Relaxed structures from a DFT study of the reaction Cu* + ZrCl4(g) → [1 Zr in Cu's place, with 2 Cl adsorbed]* + CuCl2(g) at a top Cu atom (originally bonded to 3 O) on bare CuO(111)

They can include metastable forms and reference structures, such as a clean host or a free molecule. Learned potentials proposed many of the starting structures, and made any amorphous part.

A slab (Cl2Cu63O64Zr, net moment 1 μB), relaxed in r2SCAN+rVV10 with the first 32 atoms held:
130
Lattice="11.4928 0 0 -4.6043 12.0532 0 0 0 27.5" pbc="T T F"
O -0.957 4.084 6
O 1.908 4.104 6.036
O 4.789 4.084 6
O 7.654 4.104 6.036
O -3.258 10.11 6.002
O -0.391 10.13 6.024
O 2.489 10.11 6.002
O 5.355 10.13 6.024
Cu 0.477 5.282 6.406
Cu 3.379 5.284 6.414
Cu 6.224 5.282 6.406
Cu 9.125 5.284 6.414
Cu -1.823 11.306 6.404
Cu 1.077 11.31 6.412
Cu 3.924 11.306 6.404
Cu 6.823 11.31 6.412
Cu 1.653 2.388 6.542
Cu 4.533 2.367 6.522
Cu 7.399 2.388 6.542
Cu 10.28 2.367 6.522
Cu -0.644 8.418 6.542
Cu 2.236 8.392 6.523
Cu 5.103 8.418 6.542
Cu 7.982 8.392 6.523
O 1.373 0.529 6.86
O 4.236 0.52 6.859
O 7.12 0.529 6.86
O 9.982 0.52 6.859
O 1.934 6.548 6.859
O 7.68 6.548 6.859
O -0.93 6.558 6.861
O 4.816 6.558 6.861
O 10.296 2.591 8.441
O 2.313 8.606 8.437
O 8.065 8.608 8.436
O 1.656 2.564 8.464
O 4.553 2.565 8.453
O 7.405 2.574 8.46
O -0.588 8.579 8.474
O 5.161 8.579 8.465
Cu 1.374 0.713 8.816
Cu 4.237 0.721 8.841
Cu 7.109 0.724 8.802
Cu 9.987 0.75 8.807
Cu -0.868 6.747 8.846
Cu 4.885 6.736 8.831
Cu 2.009 6.775 8.813
Cu 7.761 6.782 8.821
Cu 0.246 3.793 8.886
Cu 3.098 3.763 8.871
Cu 5.99 3.788 8.893
Cu 8.841 3.783 8.862
Cu -2 9.797 8.921
Cu 0.844 9.775 8.896
Cu 3.748 9.809 8.883
Cu 6.594 9.782 8.874
O 1.685 4.975 9.345
O 7.425 4.984 9.348
O 2.281 10.964 9.339
O 5.18 10.989 9.349
O 4.537 4.945 9.365
O -1.207 4.958 9.361
O -3.463 10.956 9.364
O -0.569 10.957 9.438
O 1.351 1.046 10.725
O 9.945 1.01 10.741
O 7.083 1.058 10.703
O 4.195 0.989 10.787
O -0.745 7.044 10.792
O 2.117 7.028 10.756
O 5.011 7.039 10.758
O 7.875 7.032 10.767
Cu -0.116 2.191 11.193
Cu 2.78 2.211 11.243
Cu 5.615 2.194 11.215
Cu 8.516 2.216 11.208
Cu 3.569 8.221 11.21
Cu 2.366 11.301 11.238
Cu -1.232 5.246 11.277
Cu 1.666 5.236 11.273
Cu 7.385 5.246 11.276
Cu 4.523 5.272 11.287
Cu -2.18 8.217 11.313
Cu 0.729 8.228 11.289
Cu 6.474 8.231 11.281
Cu 5.238 11.249 11.29
Cu -3.408 11.286 11.271
Cu -0.525 11.218 11.384
O 7.046 3.406 11.648
O 9.953 3.395 11.625
O 1.308 3.406 11.661
O 4.203 3.426 11.661
O -3.591 9.445 11.733
O 5.014 9.411 11.672
O 2.197 9.457 11.702
O -0.702 9.376 11.942
O 2.497 11.593 13.137
O -1.411 5.356 13.237
O 1.551 5.491 13.236
O 4.352 5.506 13.25
O 7.201 5.486 13.223
O -3.312 11.548 13.175
O 5.342 11.488 13.245
O -0.408 11.499 13.307
Cu 10.006 3.509 13.563
Cu 1.414 3.63 13.579
Cu 4.26 3.625 13.585
Cu 7.103 3.641 13.569
Cu 0.028 6.563 13.64
Cu 2.271 9.749 13.636
Cu 4.916 9.671 13.581
Cu -0.103 0.707 13.71
Cu 2.74 0.727 13.72
Cu 8.501 0.735 13.685
Cu 5.647 0.751 13.731
Cu 8.642 6.655 13.703
Cu 2.917 6.801 13.65
Cu 5.772 6.779 13.671
Cu -3.6 9.684 13.676
O 1.269 8.076 13.856
O 7.258 7.936 13.962
Zr -0.409 9.463 14.042
O 1.313 1.917 14.109
O 4.195 1.914 14.136
O 7.081 1.934 14.122
O -1.371 7.748 14.128
O 4.333 8.002 14.071
O 9.961 1.834 14.187
Cl -2.316 10.154 15.598
Cl 1.398 10.339 15.692

A slab (Cl2Cu63O64Zr, net moment 1 μB), relaxed in r2SCAN+rVV10 with the first 32 atoms held:
130
Lattice="11.4928 0 0 -4.6043 12.0532 0 0 0 27.5" pbc="T T F"
O -0.957 4.084 6
O 1.908 4.104 6.036
O 4.789 4.084 6
O 7.654 4.104 6.036
O -3.258 10.11 6.002
O -0.391 10.13 6.024
O 2.489 10.11 6.002
O 5.355 10.13 6.024
Cu 0.477 5.282 6.406
Cu 3.379 5.284 6.414
Cu 6.224 5.282 6.406
Cu 9.125 5.284 6.414
Cu -1.823 11.306 6.404
Cu 1.077 11.31 6.412
Cu 3.924 11.306 6.404
Cu 6.823 11.31 6.412
Cu 1.653 2.388 6.542
Cu 4.533 2.367 6.522
Cu 7.399 2.388 6.542
Cu 10.28 2.367 6.522
Cu -0.644 8.418 6.542
Cu 2.236 8.392 6.523
Cu 5.103 8.418 6.542
Cu 7.982 8.392 6.523
O 1.373 0.529 6.86
O 4.236 0.52 6.859
O 7.12 0.529 6.86
O 9.982 0.52 6.859
O 1.934 6.548 6.859
O 7.68 6.548 6.859
O -0.93 6.558 6.861
O 4.816 6.558 6.861
O 10.297 2.593 8.44
O 2.3 8.614 8.431
O 8.053 8.613 8.438
O 1.654 2.562 8.463
O 4.556 2.561 8.45
O 7.411 2.565 8.465
O -0.599 8.587 8.473
O 5.151 8.581 8.465
Cu 1.373 0.721 8.828
Cu 4.229 0.725 8.84
Cu 7.11 0.715 8.817
Cu 9.993 0.755 8.811
Cu 4.881 6.728 8.822
Cu -0.881 6.755 8.845
Cu 1.988 6.775 8.795
Cu 7.754 6.786 8.823
Cu 0.247 3.79 8.888
Cu 3.098 3.754 8.873
Cu 5.995 3.78 8.891
Cu 8.842 3.783 8.862
Cu -2.012 9.802 8.926
Cu 0.836 9.781 8.895
Cu 3.737 9.811 8.885
Cu 6.585 9.787 8.874
O 1.686 4.967 9.34
O 7.427 4.986 9.347
O 5.17 10.993 9.347
O 4.538 4.929 9.357
O -1.206 4.963 9.356
O -3.473 10.966 9.374
O -0.58 10.96 9.441
O 2.272 10.96 9.363
O 7.074 1.04 10.726
O 9.962 1.014 10.748
O 1.358 1.073 10.74
O 2.061 7.045 10.712
O 5.004 7.024 10.736
O 4.171 1.007 10.781
O 7.858 7.041 10.772
O -0.783 7.065 10.796
Cu -0.102 2.216 11.238
Cu 5.608 2.194 11.211
Cu 8.52 2.203 11.204
Cu 3.548 8.189 11.169
Cu 2.776 2.256 11.284
Cu 4.552 5.245 11.272
Cu 7.399 5.243 11.277
Cu -1.232 5.255 11.266
Cu 1.656 5.265 11.26
Cu -2.213 8.241 11.333
Cu 0.676 8.241 11.297
Cu 6.444 8.231 11.273
Cu 5.173 11.248 11.282
Cu -3.466 11.308 11.277
Cu 2.286 11.283 11.28
Cu -0.583 11.238 11.377
O 7.054 3.398 11.631
O 9.94 3.406 11.625
O 4.24 3.42 11.743
O 1.303 3.461 11.743
O 2.187 9.412 11.66
O 4.971 9.397 11.663
O 7.853 9.461 11.749
O -0.74 9.401 11.974
O -1.4 5.356 13.22
O 4.417 5.521 13.183
O 7.239 5.453 13.233
O 1.574 5.691 13.165
O 5.133 11.491 13.231
O -3.494 11.567 13.19
O 2.207 11.571 13.194
O -0.587 11.609 13.304
Cu 9.914 3.518 13.548
Cu 6.979 3.612 13.545
Cu 2.052 9.442 13.529
Cu 2.992 6.858 13.613
Cu 4.777 9.671 13.568
Cu 5.447 0.745 13.667
Cu 8.279 0.699 13.673
Cu 11.185 0.719 13.682
Cu 2.532 0.766 13.693
Cu 1.489 3.739 13.677
Cu 4.114 3.693 13.7
Cu 0.048 6.572 13.661
Cu 8.682 6.649 13.7
Cu 5.812 6.756 13.664
Cu 7.731 9.692 13.686
O 1.109 1.934 14.01
O 7.281 7.9 13.973
O 9.739 1.837 14.131
O 4.046 1.871 14.054
O 6.825 1.892 14.107
O 4.381 7.977 14.107
O -1.312 7.713 14.16
Zr -0.726 9.622 14.16
O 0.947 9.421 14.98
Cl 2.778 4.194 15.504
Cl -2.648 10.19 15.702

A slab (Cl2Cu63O64Zr, net moment 1 μB), relaxed in r2SCAN+rVV10 with the first 32 atoms held:
130
Lattice="11.4928 0 0 -4.6043 12.0532 0 0 0 27.5" pbc="T T F"
O -0.957 4.084 6
O 1.908 4.104 6.036
O 4.789 4.084 6
O 7.654 4.104 6.036
O -3.258 10.11 6.002
O -0.391 10.13 6.024
O 2.489 10.11 6.002
O 5.355 10.13 6.024
Cu 0.477 5.282 6.406
Cu 3.379 5.284 6.414
Cu 6.224 5.282 6.406
Cu 9.125 5.284 6.414
Cu -1.823 11.306 6.404
Cu 1.077 11.31 6.412
Cu 3.924 11.306 6.404
Cu 6.823 11.31 6.412
Cu 1.653 2.388 6.542
Cu 4.533 2.367 6.522
Cu 7.399 2.388 6.542
Cu 10.28 2.367 6.522
Cu -0.644 8.418 6.542
Cu 2.236 8.392 6.523
Cu 5.103 8.418 6.542
Cu 7.982 8.392 6.523
O 1.373 0.529 6.86
O 4.236 0.52 6.859
O 7.12 0.529 6.86
O 9.982 0.52 6.859
O 1.934 6.548 6.859
O 7.68 6.548 6.859
O -0.93 6.558 6.861
O 4.816 6.558 6.861
O 4.559 2.576 8.445
O 10.312 2.586 8.441
O 2.314 8.6 8.44
O 8.057 8.61 8.438
O 1.666 2.562 8.469
O 7.414 2.57 8.458
O -0.592 8.577 8.471
O 5.163 8.582 8.466
Cu 1.386 0.714 8.831
Cu 4.248 0.733 8.822
Cu 7.129 0.717 8.797
Cu 10.005 0.744 8.813
Cu -0.869 6.74 8.837
Cu 4.875 6.744 8.833
Cu 2.01 6.774 8.827
Cu 7.752 6.778 8.818
Cu 0.258 3.79 8.897
Cu 3.103 3.768 8.876
Cu 5.999 3.789 8.883
Cu 8.852 3.774 8.862
Cu -2.005 9.802 8.91
Cu 0.844 9.775 8.877
Cu 3.749 9.801 8.897
Cu 6.594 9.788 8.883
O 7.436 4.976 9.343
O 2.281 10.956 9.337
O -1.2 4.95 9.362
O 4.544 4.949 9.357
O 1.693 4.977 9.373
O -3.461 10.964 9.382
O -0.57 10.967 9.394
O 5.178 10.984 9.367
O 9.998 1.007 10.747
O 7.133 1.052 10.69
O 1.394 1.038 10.755
O 4.236 0.995 10.759
O -0.753 7.038 10.775
O 2.107 7.041 10.781
O 4.978 7.048 10.759
O 7.845 7.021 10.762
Cu -0.069 2.189 11.221
Cu 2.821 2.21 11.246
Cu 5.664 2.187 11.195
Cu 8.569 2.204 11.217
Cu 2.358 11.302 11.23
Cu -1.205 5.246 11.278
Cu 1.674 5.249 11.309
Cu 7.407 5.224 11.274
Cu 4.532 5.262 11.273
Cu -2.2 8.201 11.273
Cu 0.702 8.235 11.265
Cu 3.551 8.239 11.279
Cu 6.439 8.227 11.271
Cu -0.5 11.226 11.33
Cu 5.26 11.244 11.311
Cu -3.378 11.28 11.306
O 4.252 3.41 11.646
O 9.998 3.398 11.642
O 1.356 3.412 11.69
O 7.096 3.383 11.657
O -3.601 9.432 11.681
O 5.02 9.419 11.748
O 2.126 9.469 11.744
O -0.747 9.388 11.855
O 2.505 11.627 13.109
O -1.361 5.393 13.241
O 4.378 5.439 13.233
O 7.251 5.452 13.221
O -0.319 11.506 13.238
O 5.39 11.526 13.23
O 1.541 5.518 13.295
O -3.265 11.46 13.263
Cu 10.069 3.538 13.574
Cu 1.445 3.628 13.609
Cu 4.285 3.576 13.577
Cu 7.152 3.615 13.58
Cu 5.8 6.711 13.628
Cu 7.751 9.632 13.597
Cu -0.053 0.692 13.731
Cu 8.548 0.743 13.712
Cu 5.694 0.766 13.707
Cu 0.041 6.634 13.693
Cu 2.96 6.743 13.678
Cu 8.658 6.656 13.68
Cu 4.884 9.709 13.687
Cu 2.413 9.781 13.654
Cu 2.794 0.675 13.754
O 4.381 7.902 13.921
O 7.256 7.916 13.975
Zr -0.368 9.473 13.95
O 1.377 1.894 14.093
O -1.425 7.833 14.057
O 1.268 8.229 14.063
O 4.231 1.879 14.157
O 7.117 1.927 14.171
O 10.021 1.86 14.18
Cl 3.561 10.257 15.537
Cl -1.365 10.425 15.948
